Simulation summary

compound; space group; functional; remark; density of states within about 0.2 eV of the Fermi level [states/eV per atom]
Rh2Mo3W3; P-4m2; HSE06; doubtful; 0.794